{"formula": "amorphous SiO2 with 4.1 OH per nm²", "case": "band of the rock of CH3 bonded to Si (2 modes per cell) at the reacting site after the step O-H* + SiMe2(NMe2)2 → O-SiMe(NMe2)2* + CH4, 1.5 nm² cell", "xc": "r2SCAN+rVV10", "remark": "one small patch, and a learned potential made the glass; the product may have lower forms", "share of the named motion in the band [%]": 53}